compound  space group  system  theory  remark  result
SiMe3(NMe2) adsorbed on hydroxylated bixbyite In2O3(111), with 3.4 bridging OH per nm²  -  coverage 0.56 × 10¹⁴ cm⁻², molecular state  HSE06-D3//r2SCAN+rVV10  not checked against measurements  adsorption energy (negative if bound) -1.03 eV
OH-terminated amorphous HfO2 (6.7 OH nm⁻²)  -  reaction SiMe3Cl → SiMe3* + Cl* (SiMe3Cl = chlorotrimethylsilane), 1.19 nm² periodic slab, gas held at 10 Pa  transition-state theory on ωB97M-V//r2SCAN+rVV10  r2SCAN+rVV10 missed its lab check on sticking probabilities; a lower path may exist; one patch of a glass that a learned potential made; with estimated vibrations  log10 of the rate constant of the reaction from the adsorbed state in s⁻¹ (250 °C) 2.1
low-density amorphous InGaZnO4 (4.75 g/cm³)  -  O atom (bonded to 2 In and 1 Ga; 2.71 Å from the defect) at an O vacancy holding two H (charge +2; as one H on metal and a hydroxyl; the missing O was bonded to 2 In and 1 Ga; nearest metals Ga at 1.7 Å, In at 2.0 Å, In at 2.4 Å, Ga at 3.3 Å and Zn at 3.8 Å)  r²SCAN  such values missed their lab check; a learned potential made the glass  quadrupole coupling C_Q of ¹⁷O 5.27 MHz; field-gradient asymmetry η 0.43
V  Im-3m  shear displacement by [001] across the (110) plane  RPBE on r2SCAN geometries  not checked against measurements  unstable stacking fault energy (relaxed only along the normal) 1275 mJ/m²
layered hexagonal phase of ZnO with a strontium cation fraction of 25%, constrained to stay flat  -  fully relaxed Zn36Sr12O48 supercell, one special quasi-random structure  r2SCAN+rVV10  not checked against measurements  lattice constant a 3.571 Å; lattice constant c 4.761 Å
amorphous In-Zn oxide (In:Zn = 1:1)  -  O atom (bonded to 2 In and 2 Zn; 3.47 Å from the defect) at interstitial H (charge +1; as a hydroxyl; nearest metals Zn at 2.4 Å, In at 2.5 Å, Zn at 2.6 Å, In at 2.7 Å and Zn at 2.7 Å)  r²SCAN  such values missed their lab check; a learned potential made the glass; includes a lasting rearrangement of the glass  quadrupole coupling C_Q of ¹⁷O -2.70 MHz; field-gradient asymmetry η 0.64
c-Si  -  carbon–fluorine complex (C_Si–F_i), charge 0, spin 1/2, about Cs symmetry, nucleus: Si with 4 Si at 2.33 to 2.39 Å, 2.39 Å from the atom with the most spin, mean of 2 alike  PBEsol on HSE06 geometries  this charge is never the stable one; probably depends on the cell's size  net spin on the atom (in its Voronoi cell) 0.034 electrons
wurtzite ZnO with Li on 4.17% of the cation sites and In on 4.17% of the cation sites  -  stress-free, one quasi-random Zn44Li2In2O48 cell  r2SCAN+rVV10  this method missed its lab check  optical permittivity perpendicular to c 4.40; optical permittivity along c 4.46